DFT results

Compound & Symmetry & Case & Functional & Remark & Result \\
\hline
ZrTiMoCu & F-43m & - & PBEsol & without LO-TO splitting & highest optical phonon frequency at Γ 237 cm-1 \\
orthorhombic SrSc2O4 & Ama2 & biaxial ε_∥ = -0.5%, (010) plane & r2SCAN & - & lowest optical phonon frequency at Γ (imaginary shown as negative) -57.33 cm-1; mean clamped-ion dielectric constant 3.272; directionally averaged long-wavelength refractive index 1.809 \\